C6H7ClN2O2 (space group P-1, triclinic); r2SCAN+rVV10; average C Bader charge: 0.09 e; average H Bader charge: 0.29 e; average O Bader charge: -0.49 e; average N Bader charge: -0.41 e; average Cl Bader charge: -0.76 e